r2SCAN+rVV10 gives W$_3$MoTe$_8$ in P$\bar{6}$m2 a formation energy of -0.1 eV per atom.